| formula | case | method | remark | ⁷¹Ga NMR quadrupolar coupling parameter C_Q [MHz] |
|---|---|---|---|---|
| InGaZnO4 (amorphous, quench rate = 270 K/ps) | Ga atom (bonded to 4 O; 3.36 Å from the defect) at interstitial H (charge +1; as a hydroxyl; nearest metals Zn at 2.6 Å, In at 2.6 Å, In at 2.7 Å, Ga at 3.4 Å and Ga at 3.4 Å) | HSE06 on r2SCAN geometries | such values missed their lab check; a learned potential made the glass; the sign means little, as η is near 1 | 13.3 |